First-principles data

1. tetragonal Ti2ZrPb3O9 in P4mm, #99, (001)-plane biaxial strain: +3%: PBEsol lattice strain perpendicular to the (001) planes -3.974 %
2. rhombohedral ZnGeN2 in R3m, #160, +1.6% biaxial strain parallel to (0001), zero out-of-plane strain: PBEsol0 theoretical energy band gap 0.97 eV [experiment: unstrained ZnGeN2 (orthorhombic, Pna21): band gap = 3.3 eV (direct)]
3. SnGe3Se4 in Pm, +2.25% shear strain between [010] and [001]: rev-vdW-DF2 electron effective mass m* 0.23 m_0
4. Sn2HfSSe5, nanosheet, +0.5% uniaxial strain along the shortest lattice vector: HSE06@PBE theoretical smallest direct gap 1.496 eV